First-principles data

[PBEsol] Hf3N8Si3 (R-3m): volume = 11 Å^3/atom
[RPBE] BaSrTi2O6 (BST50) (P4mm), uniaxial strain ∥ [100]: +1.2%: volume = 13 Å^3/atom
[PBEsol] AsGa3P2 (Cm), ordered variant in Imm2: volume = 21 Å^3/atom
[PBEsol] CoPd (R-3m), biaxial ε∥ = -2.25%, (0001) plane (remark: not the ground state): volume = 12 Å^3/atom